HSE06 on r2SCAN geometries run on melt-quenched amorphous InGaZnO4 (quench rate 270 K/ps), Ga atom (neighbours O at 1.82, 1.82 and 1.83 Å; nearest metal Zn at 2.75 Å; 2.15 Å from the defect) with the most spin in its sphere at an O vacancy (charge +1; the missing O was bonded to 1 In, 1 Ga and 1 Zn; nearest metals Zn at 1.7 Å, Ga at 2.1 Å, In at 2.5 Å, Ga at 3.2 Å and Ga at 3.5 Å) (remark: a learned potential made the glass; this form is never the stable one in HSE06) finished: integrated s spin density within the atom's PAW sphere = 0.059 electrons, p-orbital spin population in the atom's PAW sphere = 0.091 electrons, d contribution to the atomic spin moment inside the PAW sphere = 0.016 electrons